Calculated properties

crystal & theory & occupied Cu d-band center [eV] \\
\hline
fcc Cu & r2SCAN & -3.04 \\